Simulation summary

dry ice (carbon dioxide), at 1 GPa by r2SCAN+D3(BJ) (remark: doubtful) -> directionally averaged hole effective mass (harmonic mean) 3.826 m0
trigonal Zn₃Be₂MgTe₆ (space group P3m1, trigonal) by r²SCAN -> directionally averaged hole effective mass (harmonic mean) 0.358 m0
delafossite LaCuO2 (space group R-3m), +3% biaxial strain in the (11-20) plane by HSE (remark: doubtful) -> directionally averaged hole effective mass (harmonic mean) 2.758 m0
rhombohedral Ga₂BaP₂O₇ (space group R32, rhombohedral), on the lattice of BaGa2B2O7 by r²SCAN (remark: doubtful: a control may not isolate what it is meant to, or may not be quite as described) -> directionally averaged hole effective mass (harmonic mean) 1.810 m0
monoclinic CuNCO (space group Cm, monoclinic), +2.4% uniaxial strain along [010] by r2SCAN+rVV10 (remark: doubtful) -> directionally averaged hole effective mass (harmonic mean) 3.908 m0
orthorhombic CF₃I (space group Cmce, orthorhombic), at 1.5 GPa by LDA -> directionally averaged hole effective mass (harmonic mean) 1.388 m0
h-boron nitride (space group P6₃/mmc, hexagonal) by rev-vdW-DF2 (remark: doubtful) -> directionally averaged hole effective mass (harmonic mean) 0.964 m0
monoclinic lead tellurite (space group P2₁/c, monoclinic) by r²SCAN -> directionally averaged hole effective mass (harmonic mean) 1.423 m0
Na3LaCl6 (space group R3) by PBEsol+SOC (remark: doubtful) -> directionally averaged hole effective mass (harmonic mean) 4.819 m0
As2Se3 (space group Pnma) by LDA (VWN) -> directionally averaged hole effective mass (harmonic mean) 0.777 m0
CSe2 (space group P42/mnm) by rVV10 (remark: doubtful) -> directionally averaged hole effective mass (harmonic mean) 0.965 m0
C6H13ClN2 (space group Cmc21), at 2 GPa by r2SCAN+D3(BJ) (remark: doubtful: two programs disagree under rVV10) -> directionally averaged hole effective mass (harmonic mean) 5.865 m0
tetragonal BiAlPt₂ZrHf (space group I-4, tetragonal) by GGA-PBEsol -> directionally averaged hole effective mass (harmonic mean) 0.622 m0
wurtzite ZnO (space group P63mc), +2.4% biaxial strain in the (10-10) plane by GGA-PBEsol -> directionally averaged hole effective mass (harmonic mean) 0.386 m0, ΔE vs. the undeformed cell 6.900 meV atom⁻¹, average of the two in-plane principal stresses (tension taken as positive) 4.513 GPa; vs experiment: unstrained ZnO (P63mc): hole mass 0.59 m_e (overall value)
Ge8H19AlCl2N2 (space group P21) by LDA -> directionally averaged hole effective mass (harmonic mean) 1.549 m0
orthorhombic calcium strontium orthosilicate (space group Cmcm, orthorhombic) by EV93 (remark: doubtful) -> directionally averaged hole effective mass (harmonic mean) 1.136 m0
orthorhombic InMgBr₃ (space group Pnma, orthorhombic) by LDA -> directionally averaged hole effective mass (harmonic mean) 0.768 m0
monoclinic Na₂SiN₂ (space group C2/m, monoclinic), on the lattice of Na2CN2 by LDA -> directionally averaged hole effective mass (harmonic mean) 1.294 m0
LiNbO3-type MgTiO3 (space group R3c), +2% biaxial strain in the (0001) plane by r2SCAN+rVV10 -> directionally averaged hole effective mass (harmonic mean) 2.288 m0, ΔE vs. the undeformed cell 9.762 meV atom⁻¹, average of the two in-plane principal stresses (tension taken as positive) 7.558 GPa
tetragonal Bi₂LaO₄Cl (space group P4/mmm, tetragonal), +1% biaxial strain in the (001) plane by PBEsol+D3(BJ)-ATM (remark: doubtful) -> directionally averaged hole effective mass (harmonic mean) 1.548 m0
α-cristobalite silicon dioxide by GGA-PBEsol -> directionally averaged hole effective mass (harmonic mean) 1.787 m0
monoclinic CuLiRbAs (space group P2₁/m, monoclinic), +3% biaxial strain in the (001) plane, other dimensions held by r²SCAN -> directionally averaged hole effective mass (harmonic mean) 0.498 m0, ΔE vs. the undeformed cell 8.792 meV atom⁻¹, average of the two in-plane principal stresses (tension taken as positive) 1.814 GPa
triclinic C₁₇H₂₂B₁₀ (space group P-1, triclinic), at 2 GPa by LDA -> directionally averaged hole effective mass (harmonic mean) 3.141 m0
trigonal HgCd₂Se₂Te (space group P3m1, trigonal) by MGGAC -> directionally averaged hole effective mass (harmonic mean) 0.255 m0, median energy of optical excitations 5.182 eV
wurtzite gallium(III) phosphide (space group P6₃mc, hexagonal) by LDA -> directionally averaged hole effective mass (harmonic mean) 0.251 m0; vs experiment: GaP (F-43m): hole mass 0.5 m_e (mean value)
PN9 (space group R-3) by r2SCAN+rVV10 -> directionally averaged hole effective mass (harmonic mean) 4.472 m0
tetragonal MgNa₂SiS₄ (space group I-42m, tetragonal) by r²SCAN -> directionally averaged hole effective mass (harmonic mean) 1.023 m0
rhombohedral Zn₅S₃Se₂ (space group R3m, rhombohedral), -0.75% uniaxial strain along [0001] by vdW-DF2 -> directionally averaged hole effective mass (harmonic mean) 0.340 m0, ΔE vs. the undeformed cell 0.438 meV atom⁻¹, uniaxial stress (+ tensile, − compressive) -0.797 GPa
monoclinic C₁₀H₁₀F₆ClN₂P (space group C2/m, monoclinic), +1.5% shear strain between [100] and [010] by r2SCAN+rVV10 (remark: doubtful) -> directionally averaged hole effective mass (harmonic mean) 6.048 m0
GaAlBAs3 (space group Cm) by MS0 -> directionally averaged hole effective mass (harmonic mean) 0.213 m0
Al5As3Se3 (space group Pmm2), at 0.5 GPa by r²SCAN -> directionally averaged hole effective mass (harmonic mean) 0.965 m0
monoclinic bismuth tetroxide (space group C2/c, monoclinic), +3% biaxial strain in the (001) plane, other dimensions held by GGA-PBEsol (remark: doubtful) -> directionally averaged hole effective mass (harmonic mean) 1.894 m0